HgSn11(C2O4)12 [C2] by r²SCAN+rVV10 → mass density 3.84 g/cm3, energy relative to the most stable decomposition products 178 meV atom⁻¹, cohesive energy per atom 5.50 eV atom⁻¹
ordered Mg2.75Cd0.25PN [Cm] by DFT (r2SCAN) → mass density 3.16 g/cm3, cohesive energy per atom 3.43 eV atom⁻¹